amorphous In2O3, In atom (neighbours O at 2.08, 2.09, 2.12, 2.20 and 2.46 Å; nearest metal In at 3.26 Å; 3.09 Å from the defect) at interstitial H (charge +1; as a hydroxyl; nearest metals In at 2.9 Å, In at 2.9 Å, In at 2.9 Å, In at 3.1 Å and In at 3.1 Å)
functional: r²SCAN
remark: not checked against measurements; a learned potential made the glass; without the cell's charged background, about 0.2 eV higher per unit of positive charge; with the core hole its sign may differ
initial-state In 1s binding-energy shift (relative to its element's mean in the defect-free film): 0.34 eV
initial-state In 1s binding-energy shift (relative to the same atom without the defect): 0.21 eV

a-InGaZnO (In:Ga:Zn = 4:1:1), In atom (bonded to 5 O; 3.89 Å from the defect) at an O vacancy holding two H (charge +2; as one H on metal and a hydroxyl; the missing O was bonded to 3 In and 1 Ga; nearest metals In at 2.2 Å, In at 2.2 Å, In at 2.3 Å, Ga at 2.4 Å and In at 3.1 Å)
functional: r²SCAN
remark: not checked against measurements; a learned potential made the glass; without the cell's charged background, about 0.2 eV higher per unit of positive charge; with the core hole its sign may differ
initial-state In 1s binding-energy shift (relative to its element's mean in the defect-free film): 0.27 eV
initial-state In 1s binding-energy shift (relative to the same atom without the defect): 0.32 eV

a-InGaZnO (In:Ga:Zn = 2:1:1), In atom (with a share of the trapped electrons; neighbours O at 2.19, 2.20, 2.23 and 2.25 Å; nearest metal In at 2.89 Å; 4.91 Å from the defect) at interstitial H (charge -1; as a hydroxyl; nearest metals Ga at 2.4 Å, Ga at 2.7 Å, In at 2.7 Å, Ga at 2.8 Å and Ga at 3.1 Å)
functional: r²SCAN
remark: not checked against measurements; a learned potential made the glass; the structure isn't a minimum in HSE06; it may ionize in a larger cell; metals trap two of the electrons, and in HSE06 such forms are almost never as stable as charge +1; without the cell's charged background, about 0.2 eV higher per unit of positive charge; with the core hole its sign may differ
initial-state In 1s binding-energy shift (relative to its element's mean in the defect-free film): 0.12 eV
initial-state In 1s binding-energy shift (relative to the same atom without the defect): -0.43 eV

amorphous In-Ga-Zn oxide (In:Ga:Zn = 3:1:2), In atom (bonded to 5 O; 3.62 Å from the defect) at interstitial H (charge +1; as a hydroxyl; nearest metals In at 2.5 Å, Zn at 2.5 Å, Zn at 2.5 Å, Ga at 2.7 Å and Ga at 3.0 Å)
functional: r²SCAN
remark: not checked against measurements; a learned potential made the glass; without the cell's charged background, about 0.2 eV higher per unit of positive charge; with the core hole its sign may differ
initial-state In 1s binding-energy shift (relative to its element's mean in the defect-free film): 0.16 eV
initial-state In 1s binding-energy shift (relative to the same atom without the defect): -0.09 eV

amorphous InGaZnO4 of low density (5.53 g/cm³), In atom (bonded to 5 O and 1 H; to 6 O without the defect; 2.03 Å from the defect) at an O vacancy holding one H (charge +1; as H on metal; the missing O was bonded to 3 In and 1 Ga; nearest metals Ga at 1.9 Å, In at 2.3 Å, In at 2.4 Å, In at 2.5 Å and In at 3.0 Å)
functional: r²SCAN
remark: not checked against measurements; a learned potential made the glass; without the cell's charged background, about 0.2 eV higher per unit of positive charge; with the core hole its sign may differ
initial-state In 1s binding-energy shift (relative to its element's mean in the defect-free film): 0.26 eV
initial-state In 1s binding-energy shift (relative to the same atom without the defect): 0.34 eV

amorphous In-Ga oxide (In:Ga = 1:1), In atom (bonded to 5 O; to 6 O without the defect; 2.35 Å from the defect) at an O vacancy (charge +2; the missing O was bonded to 2 In and 1 Ga; nearest metals In at 2.1 Å, In at 2.4 Å, Ga at 2.6 Å, Ga at 3.6 Å and In at 3.7 Å)
functional: r²SCAN
remark: not checked against measurements; a learned potential made the glass; includes a lasting rearrangement of the glass; without the cell's charged background, about 0.2 eV higher per unit of positive charge; with the core hole its sign may differ
initial-state In 1s binding-energy shift (relative to its element's mean in the defect-free film): 0.01 eV
initial-state In 1s binding-energy shift (relative to the same atom without the defect): 0.52 eV

amorphous oxide of In and Zn in the atomic ratio 2:1, In atom (bonded to 4 O and 1 H; to 5 O without the defect; 1.89 Å from the defect) at an O vacancy holding one H (charge +1; as H on metal; the missing O was bonded to 2 In and 2 Zn; nearest metals In at 2.1 Å, Zn at 2.2 Å, Zn at 2.6 Å, In at 2.6 Å and Zn at 3.3 Å)
functional: r²SCAN
remark: not checked against measurements; a learned potential made the glass; without the cell's charged background, about 0.2 eV higher per unit of positive charge; with the core hole its sign may differ
initial-state In 1s binding-energy shift (relative to its element's mean in the defect-free film): 0.46 eV
initial-state In 1s binding-energy shift (relative to the same atom without the defect): 0.28 eV

amorphous oxide of In and Ga in the atomic ratio 3:1, In atom (bonded to 5 O; 2.47 Å from the defect) at an O vacancy (charge +2; the missing O was bonded to 3 In; nearest metals In at 2.3 Å, In at 2.4 Å, In at 2.5 Å, In at 2.8 Å and Ga at 3.7 Å)
functional: r²SCAN
remark: not checked against measurements; a learned potential made the glass; without the cell's charged background, about 0.2 eV higher per unit of positive charge; with the core hole its sign may differ
initial-state In 1s binding-energy shift (relative to its element's mean in the defect-free film): 0.18 eV
initial-state In 1s binding-energy shift (relative to the same atom without the defect): 0.20 eV

amorphous oxide of In and Zn in the atomic ratio 1:1, In atom (bonded to 6 O; 3.77 Å from the defect) at interstitial H (charge -1; as a hydroxyl; nearest metals In at 2.6 Å, In at 2.7 Å, In at 2.7 Å, Zn at 2.9 Å and Zn at 3.1 Å)
functional: r²SCAN
remark: not checked against measurements; a learned potential made the glass; metals trap two of the electrons, and in HSE06 such forms are almost never as stable as charge +1; includes a lasting rearrangement of the glass; without the cell's charged background, about 0.2 eV higher per unit of positive charge; with the core hole its sign may differ
initial-state In 1s binding-energy shift (relative to its element's mean in the defect-free film): 0.04 eV
initial-state In 1s binding-energy shift (relative to the same atom without the defect): -0.09 eV

amorphous In-Ga-Zn oxide (In:Ga:Zn = 3:2:1), In atom (with a share of the trapped electrons; neighbours O at 2.10, 2.25, 2.27 and 2.29 Å; nearest metal Ga at 2.88 Å; 1.88 Å from the defect) at an O vacancy (charge 0; the missing O was bonded to 2 In and 2 Ga; nearest metals In at 1.9 Å, Ga at 2.2 Å, In at 2.3 Å, Ga at 2.4 Å and In at 2.9 Å)
functional: r²SCAN
remark: not checked against measurements; a learned potential made the glass; with the core hole its sign may differ
initial-state In 1s binding-energy shift (relative to its element's mean in the defect-free film): 0.05 eV
initial-state In 1s binding-energy shift (relative to the same atom without the defect): 0.18 eV

a-InGaZnO (In:Ga:Zn = 2:1:2), In atom (bonded to 5 O; 2.93 Å from the defect) at an O vacancy (charge 0; the missing O was bonded to 1 In, 1 Ga and 2 Zn; nearest metals Zn at 1.6 Å, Ga at 1.8 Å, Zn at 1.8 Å, In at 2.9 Å and Zn at 3.4 Å)
functional: r²SCAN
remark: not checked against measurements; a learned potential made the glass; with the core hole its sign may differ
initial-state In 1s binding-energy shift (relative to its element's mean in the defect-free film): 0.32 eV
initial-state In 1s binding-energy shift (relative to the same atom without the defect): 0.11 eV

a-InGaZnO (In:Ga:Zn = 4:2:3), In atom (bonded to 5 O; 2.53 Å from the defect) at interstitial H (charge +1; as a hydroxyl; nearest metals Zn at 2.3 Å, Zn at 2.4 Å, Zn at 2.4 Å, In at 2.5 Å and Ga at 3.0 Å)
functional: r²SCAN
remark: not checked against measurements; a learned potential made the glass; without the cell's charged background, about 0.2 eV higher per unit of positive charge; with the core hole its sign may differ
initial-state In 1s binding-energy shift (relative to its element's mean in the defect-free film): 0.26 eV
initial-state In 1s binding-energy shift (relative to the same atom without the defect): 0.30 eV

a-InGaZnO (In:Ga:Zn = 10:1:1), In atom (neighbours O at 2.05, 2.15, 2.16 and 2.18 Å; H at 1.84 Å; nearest metal In at 3.21 Å; 1.84 Å from the defect) at interstitial H (charge -1; as H on metal; nearest metals In at 1.8 Å, In at 1.9 Å, Ga at 3.1 Å, Ga at 3.3 Å and In at 3.3 Å)
functional: r²SCAN
remark: not checked against measurements; a learned potential made the glass; usually not the lowest form at this charge; includes a lasting rearrangement of the glass; without the cell's charged background, about 0.2 eV higher per unit of positive charge; with the core hole its sign may differ
initial-state In 1s binding-energy shift (relative to its element's mean in the defect-free film): -0.03 eV
initial-state In 1s binding-energy shift (relative to the same atom without the defect): 0.01 eV

a-InGaZnO (In:Ga:Zn = 5:1:3), In atom (bonded to 5 O; 3.54 Å from the defect) at interstitial H (charge -1; as a hydroxyl; nearest metals Zn at 2.4 Å, Zn at 2.5 Å, In at 2.5 Å, In at 2.9 Å and In at 3.3 Å)
functional: r²SCAN
remark: not checked against measurements; a learned potential made the glass; it may ionize in a larger cell; metals trap two of the electrons, and in HSE06 such forms are almost never as stable as charge +1; includes a lasting rearrangement of the glass; without the cell's charged background, about 0.2 eV higher per unit of positive charge; with the core hole its sign may differ
initial-state In 1s binding-energy shift (relative to its element's mean in the defect-free film): 0.18 eV
initial-state In 1s binding-energy shift (relative to the same atom without the defect): -0.01 eV

amorphous In-Ga-Zn oxide (In:Ga:Zn = 5:1:6), In atom (bonded to 5 O; 3.52 Å from the defect) at an O vacancy (charge 0; the missing O was bonded to 1 In and 3 Zn; nearest metals In at 1.5 Å, Zn at 1.5 Å, Zn at 2.4 Å, Zn at 2.9 Å and In at 3.5 Å)
functional: r²SCAN
remark: not checked against measurements; a learned potential made the glass; it may ionize in a larger cell; with the core hole its sign may differ
initial-state In 1s binding-energy shift (relative to its element's mean in the defect-free film): -0.02 eV
initial-state In 1s binding-energy shift (relative to the same atom without the defect): -0.01 eV

amorphous In-Ga oxide (In:Ga = 1:2), In atom (bonded to 6 O; 2.52 Å from the defect) at an O vacancy (charge +2; the missing O was bonded to 4 In; nearest metals In at 2.0 Å, In at 2.2 Å, In at 2.5 Å, Ga at 3.2 Å and In at 3.5 Å)
functional: r²SCAN
remark: not checked against measurements; a learned potential made the glass; includes a lasting rearrangement of the glass; without the cell's charged background, about 0.2 eV higher per unit of positive charge; with the core hole its sign may differ
initial-state In 1s binding-energy shift (relative to its element's mean in the defect-free film): 0.83 eV
initial-state In 1s binding-energy shift (relative to the same atom without the defect): 0.47 eV

amorphous oxide of In and Ga in the atomic ratio 2:1, In atom (bonded to 5 O and 1 H; to 6 O without the defect; 2.18 Å from the defect) at an O vacancy holding two H (charge +2; as one H on metal and a hydroxyl; the missing O was bonded to 4 In; nearest metals In at 2.1 Å, In at 2.2 Å, In at 2.3 Å, In at 2.6 Å and In at 3.6 Å)
functional: r²SCAN
remark: not checked against measurements; a learned potential made the glass; without the cell's charged background, about 0.2 eV higher per unit of positive charge; with the core hole its sign may differ
initial-state In 1s binding-energy shift (relative to its element's mean in the defect-free film): 0.11 eV
initial-state In 1s binding-energy shift (relative to the same atom without the defect): 0.32 eV

amorphous oxide of In and Zn in the atomic ratio 1:2, In atom (bonded to 5 O; to 6 O without the defect; 2.59 Å from the defect) at an O vacancy (charge 0; the missing O was bonded to 2 In and 2 Zn; nearest metals In at 1.5 Å, Zn at 1.9 Å, In at 2.6 Å, Zn at 3.0 Å and Zn at 3.0 Å)
functional: r²SCAN
remark: not checked against measurements; a learned potential made the glass; with the core hole its sign may differ
initial-state In 1s binding-energy shift (relative to its element's mean in the defect-free film): 0.23 eV
initial-state In 1s binding-energy shift (relative to the same atom without the defect): 0.24 eV

amorphous In-Ga-Zn oxide (In:Ga:Zn = 1:1:2), In atom (with a share of the trapped electrons; neighbours O at 2.14, 2.14, 2.39 and 2.46 Å; nearest metal Zn at 2.60 Å; 1.85 Å from the defect) at an O vacancy holding one H (charge -1; as H on metal; the missing O was bonded to 2 In and 2 Zn; nearest metals Zn at 1.6 Å, In at 1.9 Å, Zn at 2.3 Å, In at 2.8 Å and Zn at 3.5 Å)
functional: r²SCAN
remark: not checked against measurements; a learned potential made the glass; metals trap two of the electrons, and in HSE06 such forms are almost never as stable as charge +1; without the cell's charged background, about 0.2 eV higher per unit of positive charge; with the core hole its sign may differ
initial-state In 1s binding-energy shift (relative to its element's mean in the defect-free film): 0.14 eV
initial-state In 1s binding-energy shift (relative to the same atom without the defect): -0.13 eV

a-InGaZnO (In:Ga:Zn = 1:3:2), In atom (bonded to 5 O; 3.80 Å from the defect) at an O vacancy holding one H (charge +1; as H on metal; the missing O was bonded to 2 In, 1 Ga and 1 Zn; nearest metals Ga at 1.7 Å, In at 2.1 Å, In at 2.6 Å, Zn at 2.6 Å and Ga at 3.7 Å)
functional: r²SCAN
remark: not checked against measurements; a learned potential made the glass; without the cell's charged background, about 0.2 eV higher per unit of positive charge; with the core hole its sign may differ
initial-state In 1s binding-energy shift (relative to its element's mean in the defect-free film): 0.07 eV
initial-state In 1s binding-energy shift (relative to the same atom without the defect): -0.01 eV

a-InGaZnO (In:Ga:Zn = 1:4:1), In atom (bonded to 6 O; 3.75 Å from the defect) at interstitial H (charge -1; as a hydroxyl; nearest metals Ga at 2.4 Å, Zn at 2.5 Å, Zn at 2.5 Å, Ga at 2.8 Å and In at 3.0 Å)
functional: r²SCAN
remark: not checked against measurements; a learned potential made the glass; it may ionize in a larger cell; metals trap two of the electrons, and in HSE06 such forms are almost never as stable as charge +1; without the cell's charged background, about 0.2 eV higher per unit of positive charge; with the core hole its sign may differ
initial-state In 1s binding-energy shift (relative to its element's mean in the defect-free film): -0.14 eV
initial-state In 1s binding-energy shift (relative to the same atom without the defect): -0.06 eV

amorphous oxide of In and Zn in the atomic ratio 1:5, In atom (bonded to 5 O; 2.97 Å from the defect) at interstitial H (charge -1; as H on metal; nearest metals Zn at 1.7 Å, Zn at 1.7 Å, In at 2.7 Å, In at 3.0 Å and Zn at 3.0 Å)
functional: r²SCAN
remark: not checked against measurements; a learned potential made the glass; usually not the lowest form at this charge; without the cell's charged background, about 0.2 eV higher per unit of positive charge; with the core hole its sign may differ
initial-state In 1s binding-energy shift (relative to its element's mean in the defect-free film): 0.17 eV
initial-state In 1s binding-energy shift (relative to the same atom without the defect): 0.04 eV